With PBEsol ΔSCF on r²SCAN+rVV10 geometries, we obtain for an F atom (bonded to B) of intact adsorbed BF3 on (001) facet of monoclinic-phase HfO2, fluorinated to 7.6 bridging F per nm² (adsorbate coverage of 0.95 per nm²) (remark: its lab check passed, but had no case like this; one of several forms of this termination; the surface is metastable, as it has a lower form) a core-level F 1s binding energy (from the vacuum level of the adsorbate-free surface, calibrated to one measured line) of 691.96 eV.